Relaxed structures from a DFT study of Gd on Al's site in InAl3P4 (P-43m)

They can include metastable forms and reference structures, such as a clean host or a free molecule. Learned potentials proposed many of the starting structures, and made any amorphous part.

A periodic cell (Al17GdIn6P24), relaxed in DD-RSH-CAM with forces of up to 0.17 eV/Å left:
48
Lattice="-5.5794 -5.5794 5.5794 -5.5794 5.5794 5.5794 -5.5794 0 -11.1589" pbc="T T T"
P -9.74 -1.514 -6.995
P -7.235 1.27 -6.878
Al -8.303 -2.81 -5.61
In -5.561 -0.049 -5.551
Al -8.442 2.767 -5.544
P -9.516 -4.299 -4.269
P -7.03 -1.475 -4.095
P -9.733 1.442 -4.084
Gd -11.168 -2.758 -2.781
Al -5.577 -2.791 -2.763
Al -2.791 -0.013 -2.79
Al -8.288 0.066 -2.779
Al -11.163 2.794 -2.788
P -7.029 -4.137 -1.451
P -4.123 -1.455 -1.451
P -12.591 1.442 -1.49
P -6.979 1.51 -1.457
P -9.688 4.118 -1.473
P -9.471 -1.286 -1.283
In -11.147 0.041 0.035
In -5.587 -0.006 -0.004
Al -8.361 2.799 -0.009
Al -8.286 -2.789 0.06
P -9.676 -4.137 1.441
P -12.583 -1.509 1.414
P -7.036 4.129 1.448
P -1.471 -1.456 1.47
P -7.009 -1.434 1.507
P -4.133 1.442 1.453
P -9.693 1.497 1.475
Al -11.125 -2.791 2.748
Al -5.617 -2.794 2.83
Al -13.87 -0.066 2.778
Al -2.873 -0.07 2.802
Al -8.369 0.025 2.789
Al -5.586 2.79 2.762
P -7.067 -4.138 4.138
P -9.727 -1.436 4.069
P -7.048 1.497 4.105
P -4.13 4.102 4.094
Al -8.454 -2.79 5.521
In -5.59 0.041 5.542
In -5.595 5.535 5.547
In -11.151 -0.007 5.577
Al -8.378 2.799 5.589
P -7.266 -1.284 6.859
P -9.762 1.508 7.035
Al -8.452 0.065 8.357

A periodic cell (Al17GdIn6P24, charge -1, net moment 1 μB), relaxed in DD-RSH-CAM with forces of up to 0.17 eV/Å left:
48
Lattice="-5.5794 -5.5794 5.5794 -5.5794 5.5794 5.5794 -5.5794 0 -11.1589" pbc="T T T"
P -9.74 -1.519 -6.993
P -7.257 1.266 -6.873
Al -8.297 -2.806 -5.603
In -5.56 -0.044 -5.562
Al -8.448 2.774 -5.549
P -9.497 -4.279 -4.246
P -7.02 -1.472 -4.097
P -9.733 1.444 -4.083
Gd -11.202 -2.765 -2.781
Al -5.573 -2.79 -2.764
Al -2.792 -0.011 -2.792
Al -8.286 0.059 -2.783
Al -11.166 2.792 -2.792
P -4.119 -1.455 -1.45
P -12.589 1.444 -1.488
P -6.981 1.511 -1.458
P -9.687 4.118 -1.478
P -7.022 -4.137 -1.449
P -9.459 -1.309 -1.304
In -11.142 0.013 0.008
In -5.59 -0.006 -0.006
Al -8.361 2.802 -0.011
Al -8.278 -2.788 0.06
P -9.677 -4.133 1.441
P -12.582 -1.515 1.409
P -7.038 4.129 1.45
P -1.471 -1.454 1.468
P -7.009 -1.428 1.513
P -4.136 1.442 1.453
P -9.701 1.489 1.462
Al -11.127 -2.787 2.752
Al -5.618 -2.795 2.829
Al -13.859 -0.071 2.781
Al -2.876 -0.071 2.798
Al -8.372 0.033 2.787
Al -5.586 2.788 2.767
P -7.064 -4.14 4.138
P -9.727 -1.434 4.067
P -7.043 1.489 4.11
P -4.138 4.115 4.1
Al -8.454 -2.798 5.521
In -11.147 -0.008 5.578
In -5.586 0.031 5.557
Al -8.373 2.792 5.592
In -5.586 5.562 5.575
P -7.287 -1.278 6.856
P -9.764 1.512 7.034
Al -8.451 0.073 8.362

A periodic cell (Al17GdIn6P24, charge +2), relaxed in DD-RSH-CAM with forces of up to 0.16 eV/Å left:
48
Lattice="-5.5794 -5.5794 5.5794 -5.5794 5.5794 5.5794 -5.5794 0 -11.1589" pbc="T T T"
P -7.053 -1.488 -9.626
P -7.379 1.129 -6.736
In -5.439 -0.015 -5.639
Al -8.375 -2.727 -5.419
Al -8.559 2.677 -5.418
P -6.845 -1.47 -4.168
P -9.827 1.357 -3.985
P -9.673 -3.481 -3.446
Al -8.187 0.007 -2.912
Al -2.791 -0.013 -2.853
Al -11.201 2.762 -2.692
Gd -11.924 -2.282 -2.238
P -9.287 -1.746 -1.731
P -15.22 -1.479 -1.467
P -4.063 -1.473 -1.495
P -6.971 1.457 -1.521
P -9.627 4.119 -1.546
P -12.684 1.409 -1.389
In -5.543 -0.023 -0.063
Al -8.287 2.805 -0.083
Al -8.159 -2.901 0.018
In -11.088 0.02 0.019
P -9.656 -4.093 1.399
P -12.671 -1.442 1.362
P -7 -1.425 1.435
P -9.591 1.445 1.38
P -4.13 1.421 1.448
P -7.007 4.125 1.42
Al -11.172 -2.773 2.683
Al -5.583 2.781 2.741
Al -5.638 -2.783 2.79
Al -2.925 -0.101 2.818
Al -8.32 -0.004 2.77
Al -13.919 0.136 2.834
Al -11.066 2.744 2.772
P -9.705 -1.496 3.985
P -7.075 -4.122 4.105
P -12.428 1.381 4.137
P -7.011 1.483 4.088
P -4.17 -1.585 4.17
In -5.784 5.384 5.418
Al -8.493 -2.821 5.497
In -5.574 -0.001 5.518
In -11.035 -0.1 5.571
Al -8.349 2.779 5.558
P -7.373 -1.222 6.745
P -9.79 1.555 6.994
Al -8.507 0.146 8.29

A periodic cell (Al17GdIn6P24, charge +4), relaxed in DD-RSH-CAM with forces of up to 0.10 eV/Å left:
48
Lattice="-5.5794 -5.5794 5.5794 -5.5794 5.5794 5.5794 -5.5794 0 -11.1589" pbc="T T T"
P -7.368 1.006 -6.528
In -11.041 0.107 -5.691
In -5.34 -0.086 -5.478
Al -8.381 -2.73 -5.426
Al -8.495 2.773 -5.348
P -6.915 -1.488 -4.094
P -12.546 4.109 -4.073
P -9.772 1.381 -3.966
P -9.738 -3.642 -3.591
Gd -12.359 -2.743 -2.751
Al -8.308 -0.108 -2.809
Al -2.717 -0.01 -2.826
Al -5.599 2.74 -2.824
Al -11.158 2.8 -2.673
P -9.683 -1.924 -1.899
P -4.025 -1.454 -1.497
P -6.997 1.379 -1.477
P -9.606 4.104 -1.476
P -15.171 -1.448 -1.423
P -12.661 1.496 -1.373
Al -8.302 -2.847 -0.094
In -11.232 -0.003 0.031
In -5.468 -0.008 -0.035
Al -8.267 2.762 -0.043
P -7.024 -1.421 1.349
P -9.626 1.402 1.353
P -6.967 4.114 1.431
P -9.607 -4.066 1.469
P -12.647 -1.441 1.494
P -3.971 1.494 1.506
Al -5.642 -2.75 2.709
Al -8.318 -0.011 2.718
Al -2.851 -0.157 2.813
Al -11.041 2.735 2.778
Al -5.518 2.829 2.766
Al -13.921 0.106 2.881
P -9.719 -1.443 3.999
P -7.007 1.498 4.038
P -6.979 -4.095 4.111
P -12.471 1.439 4.132
P -4.155 -1.564 4.151
Al -8.459 -2.797 5.406
Al -8.295 2.816 5.539
In -11.075 -0.033 5.571
In -5.635 5.548 5.551
P -7.447 -0.954 6.585
P -9.718 1.568 6.981
Al -8.49 0.227 8.409

A periodic cell (Al17GdIn6P24, charge -2), relaxed in DD-RSH-CAM with forces of up to 0.12 eV/Å left:
48
Lattice="-5.5794 -5.5794 5.5794 -5.5794 5.5794 5.5794 -5.5794 0 -11.1589" pbc="T T T"
P -7.273 1.235 -6.817
Al -8.301 -2.81 -5.592
In -11.141 -5.523 -5.529
In -5.53 -0.069 -5.546
Al -8.463 2.779 -5.545
P -9.493 -4.209 -4.162
P -7.016 -1.487 -4.09
P -9.73 1.448 -4.061
Gd -11.35 -2.772 -2.797
Al -8.286 0.026 -2.775
Al -2.789 -0.016 -2.812
Al -11.186 2.784 -2.794
P -7.01 -4.124 -1.453
P -12.588 1.44 -1.469
P -6.988 1.507 -1.462
P -9.684 4.112 -1.497
P -4.098 -1.458 -1.448
P -9.486 -1.402 -1.38
In -11.125 -0.053 -0.033
In -5.584 -0.007 -0.013
Al -8.359 2.815 -0.016
Al -8.266 -2.768 0.053
P -9.667 -4.118 1.437
P -12.59 -1.523 1.408
P -9.715 1.48 1.429
P -7.023 4.128 1.44
P -7.004 -1.418 1.519
P -1.46 -1.444 1.459
P -4.128 1.44 1.454
Al -11.13 -2.778 2.753
Al -5.623 -2.802 2.832
Al -13.84 -0.069 2.785
Al -2.856 -0.061 2.8
Al -8.386 0.038 2.77
Al -11.134 2.794 2.813
Al -5.578 2.785 2.771
P -7.065 -4.154 4.131
P -9.716 -1.448 4.066
P -7.049 1.488 4.097
P -4.155 4.137 4.117
P -4.161 -1.521 4.161
Al -8.43 -2.816 5.528
In -5.565 0.062 5.546
In -11.132 -0.007 5.566
Al -8.359 2.776 5.603
P -7.315 -1.22 6.817
P -9.771 1.518 7.04
Al -8.45 0.095 8.376

A periodic cell (Al17GdIn6P24, charge +3, net moment 1 μB), relaxed in DD-RSH-CAM:
48
Lattice="-5.5794 -5.5794 5.5794 -5.5794 5.5794 5.5794 -5.5794 0 -11.1589" pbc="T T T"
P -9.722 -1.563 -7.006
P -7.393 1.05 -6.585
In -5.384 -0.062 -5.545
Al -8.379 -2.716 -5.414
Al -8.539 2.732 -5.358
P -6.873 -1.485 -4.119
P -12.591 4.097 -4.062
P -9.81 1.37 -3.964
P -9.716 -3.536 -3.499
Al -8.238 -0.042 -2.859
Al -2.758 -0.01 -2.841
Al -11.19 2.779 -2.676
Gd -12.119 -2.491 -2.468
P -9.472 -1.827 -1.806
P -15.185 -1.485 -1.465
P -4.044 -1.473 -1.504
P -6.98 1.422 -1.499
P -9.62 4.11 -1.514
P -12.683 1.452 -1.369
In -5.504 -0.021 -0.057
Al -8.284 2.778 -0.064
Al -8.221 -2.873 -0.027
In -11.156 -0.028 -0.01
P -9.62 1.403 1.35
P -9.634 -4.076 1.437
P -12.664 -1.434 1.432
P -7.009 -1.42 1.395
P -6.997 4.121 1.419
P -4.066 1.447 1.465
Al -11.171 -2.798 2.726
Al -8.319 -0.005 2.742
Al -5.559 2.798 2.733
Al -5.631 -2.755 2.752
Al -2.869 -0.102 2.803
Al -11.053 2.723 2.772
Al -13.927 0.128 2.865
P -9.693 -1.476 4.004
P -7.02 -4.109 4.104
P -12.449 1.405 4.142
P -7.008 1.498 4.055
In -5.727 5.414 5.433
Al -8.457 -2.823 5.473
In -5.501 0.074 5.468
Al -8.327 2.792 5.547
In -11.055 -0.077 5.568
P -7.417 -1.042 6.641
P -9.766 1.562 6.984
Al -8.509 0.205 8.358
